{"formula": "short-circuited Mo(110)/Pca2_1-Hf₀.₅Zr₀.₅O₂(001)/Mo(110) heterostructure", "case": "t = 8 cation layers, cation-ordered, Mo (bcc) strained to lattice-match the film, abrupt monodomain model, P = 0 for cubic fluorite, 1/2 excess H per outermost cation site at the upper interface", "xc": "RPBE on r2SCAN+rVV10 geometries", "remark": "not checked against measurements; such voltages were far off in lab checks, mostly with the wrong sign", "built-in potential at zero displacement field (top minus bottom electron barrier) [V]": 0.13}
{"formula": "short-circuited Ru(0001)/Pca2_1-Hf₀.₅Zr₀.₅O₂(111)/Ru(0001) heterostructure", "case": "6 cation planes thick, ordered alloy, hcp Ru strained to fit the film, abrupt single-domain model, polarization counted from cubic fluorite, with La in place of all the outermost cations and 1/2 O removed for each outermost cation at its top interface", "xc": "RPBE on r2SCAN+rVV10 geometries", "remark": "not checked against measurements; such voltages were far off in lab checks, mostly with the wrong sign", "built-in potential at zero displacement field (top minus bottom electron barrier) [V]": 0.47}
{"formula": "a shorted capacitor of polar (Pca21) Hf0.5Zr0.5O2 (001) between W(110) electrodes", "case": "8 cation planes thick, ordered alloy, bcc W strained to fit the film, abrupt single-domain model, polarization counted from cubic fluorite, with 1/6 O added for each outermost cation at its top interface", "xc": "TASK on r2SCAN+rVV10 geometries", "remark": "not checked against measurements; such voltages were far off in lab checks, mostly with the wrong sign", "built-in potential at zero displacement field (top minus bottom electron barrier) [V]": 0.00}
{"formula": "(0001)-oriented wurtzite Al₀.₆₇Sc₀.₃₃N between shorted (111)-oriented aluminum electrodes", "case": "8 cation planes thick, ordered alloy with zigzag chains of the rarer cation, fcc Al strained to fit the film, abrupt single-domain model, with 1/3 H added for each outermost cation at its top interface", "xc": "RPBE on r2SCAN+rVV10 geometries", "remark": "not checked against measurements; an electrode reconstructed; such voltages were far off in lab checks, mostly with the wrong sign", "built-in potential at zero displacement field (top minus bottom electron barrier) [V]": -0.04}